DFT results

We ran DFT-r2SCAN on a zirconium vacancy (V_Zr) in monoclinic hafnium zirconate [#7] (net spin 0 μB at charge 0 and 1 μB at charge -1) (remark: the same atoms are lower as another defect; this method missed its lab check) and found that its acceptor ionization energy (-1/0) is 0.65 eV and its Ec − ε(-1/0) is 3.82 eV.

We ran ωB97X-D3(BJ) on gaseous MoCl5(NHMe2)⁺ (singlet, cation of: pentachloro(dimethylamine)molybdenum) (remark: a ground state's spin is unsure) and found that its min. Mo-Cl distance (centre to ligand) is 2.175 Å, its max. central atom-ligand distance d(Mo-Cl) is 2.246 Å, its distance between Mo and N is 2.340 Å, its smallest Cl–Mo–Cl valence angle is 88 degrees, its maximum Cl-Mo-Cl angle is 165 degrees and its narrowest Cl–Mo–N angle is 79 degrees.

We ran DFT-r2SCAN on Y,Ta-codoped polar orthorhombic ZrO2 (Pca2₁) with 6.25% Y and 6.25% Ta on the cation sites ((001) film at 0% biaxial strain, one quasi-random Zr28Y2Ta2O64 cell, single domain, axis 1 the long one and 3 along the polarization as counted from fluorite) (remark: not checked against measurements) and found that its e33 piezoelectric coefficient is -1.52 C m⁻², its e31 piezoelectric coefficient is -2.05 C m⁻², its e32 piezoelectric coefficient is -1.88 C m⁻², its e15 piezoelectric coefficient is -0.31 C m⁻² and its e24 piezoelectric coefficient is 0.77 C m⁻².

We ran HSE06-D3(BJ)//r²SCAN+rVV10 on the reaction Mo(CO)6 → Mo(CO)5* + CO at a full inhibitor layer of 1,2,4-triazole (bound by triazole + OH* → C2H2N3* + H2O; 2.7 per nm²), less one molecule per cell, on a-Al2O3 (7.2 OH/nm²) (1.11 nm² cell) (remark: not checked against measurements; one patch of a glass that a learned potential made; the slab has a lower form) and found that its transition-state energy referenced to the reactants at infinite separation is 0.65 eV, its barrier height measured from the adsorbed state is 1.31 eV, its energy change of reaction from isolated reactants to adsorbed products is 0.02 eV and its reaction energy to the fully separated products, referenced to the separated reactants is 0.33 eV.

We ran DFT-r2SCAN on the recoil ejection of H from the surface of α-quartz SiO2(0001) with 9.7 geminal silanols per nm² (kick along the outward normal to the H atom, which has 1 H-O bond to the surface and is outermost, 1.44 nm² cell at 0 K) and found that its pre-kick H-O surface-attachment bond length is 0.98 Å, its atoms-in-molecules (AIM) charge on the kicked H before the impulse is 0.71 e and its mean Bader charge on the bonded O neighbors before the kick is -1.50 e.

We ran transition-state theory on optB88-vdW//r²SCAN+rVV10 on the reaction Ru(EtCp)2 → C14H17Ru* + H* (by C-H scission; Ru(EtCp)2 = bis(ethylcyclopentadienyl)ruthenium) at a full inhibitor layer of diethyl sulfide (bound by Et2S → C4H9S* + ½ H2; 2.7 per nm²) on Cu (111), bare (1.48 nm² cell, gas at 10 Pa) (remark: not checked against measurements; an unconfirmed saddle; the inhibitors move aside, over an unknown barrier; with estimated vibrations) and found that its activation energy of the reaction from the adsorbed state, from the local Arrhenius slope at 250 °C is 1.66 eV, its log10[k(250 °C)/s⁻¹] for the adsorbed precursor state reacting is -2.2, its log10 of the back-reaction rate constant in s⁻¹ at 250 °C is 9.2 and its log10 of the fraction of impinging molecules that react at 250 °C is -13.2.

When a Zn atom (with a share of the trapped electrons; neighbours O at 2.02, 2.03 and 2.22 Å; nearest metal Zn at 2.36 Å; 3.41 Å from the defect) at interstitial H (charge -1; as a hydroxyl; nearest metals Zn at 2.5 Å, Zn at 2.5 Å, Zn at 2.6 Å, Zn at 2.8 Å and Zn at 3.0 Å) in non-crystalline In–Ga–Zn oxide with [In]:[Ga]:[Zn] = 1:3:6 is calculated with DFT-r2SCAN (remark: a learned potential made the glass; it may ionize in a larger cell; metals trap two of the electrons, and in HSE06 such forms are almost never as stable as charge +1), the additional s electron count in the atom's sphere compared with its defect-free value is 0.08.

When vacancy-assisted tungsten migration in tetragonal copper dialuminide [#140] (on Al's site, paired with a vacancy of Al) is calculated with PBEsol on r²SCAN geometries (remark: not checked against measurements), the solute–vacancy binding energy (positive = attractive) is 0.26 eV.

We ran HSE06 on r²SCAN+rVV10 geometries on an Si_Al–C_N complex at the 180° domain wall lying in the (21-30) plane of wurtzite AlN (an IDB* with a kink every 2½ cells, whose step moves those kinks, charge 0, defect at (0.333, 0.667, 0) and (0.333, 0.667, -0.5) of the non-polar parent's cell, one defect per 82 Å² of wall) (remark: not checked against measurements) and found that its activation energy of the single wall step that crosses the defect, taken in the easier direction is 0.508 eV, its energy barrier for the domain wall to step through the defect in the harder direction is 1.221 eV, its highest overall energy barrier for domain-wall motion past the defect in the easier direction is 1.195 eV, its highest overall energy barrier for domain-wall motion past the defect in the harder direction is 2.008 eV and its pristine-wall migration barrier for the same area of wall is 1.011 eV.

We ran r²SCAN molecular dynamics on the recoil ejection of F from the surface of bare buckled-dimer Si(100)-p(2×2) + F (5.1 nm⁻²) (kick along the outward normal to the F atom, which has 1 F-Si bond to the surface and is outermost, 1.18 nm² cell at 0 K, one trajectory after a recoil of 6.887 eV) and found that its maximum attractive force on the departing F atom is 4.13 eV/Å, its F height change z − z0 at the peak restoring force is 0.53 Å, its zenith angle of the direction of travel as the ejected F clears the surface is 18 degrees, its surface-parallel component of the F kinetic energy at escape is 0.08 eV, its slab kinetic energy as the F atom clears the surface is 0.35 eV and its greatest atomic displacement in the substrate at the instant the recoiling F escapes is 0.52 Å.

When the 11 O atoms (those within 4 Å of the defect) at an O vacancy (charge +2; the missing O was bonded to 3 In and 1 Ga; nearest metals Ga at 1.6 Å, In at 2.1 Å, In at 2.5 Å, In at 2.8 Å and In at 3.3 Å) in non-crystalline In–Ga–Zn oxide with [In]:[Ga]:[Zn] = 4:1:1 is calculated with DFT-r2SCAN (remark: not checked against measurements; a learned potential made the glass; without the cell's charged background, about 0.2 eV higher per unit of positive charge), the mean O 1s binding energy shift in the initial-state approximation, relative to the same atoms without the defect is -0.04 eV.

We ran r²SCAN-D4//ωB97X-D3(BJ) on dissociative electron attachment to gas-phase SiCl2 yielding Cl⁻ and SiCl (remark: not checked against measurements) and found that its 0 K thermochemical limit for the reaction is 0.86 eV.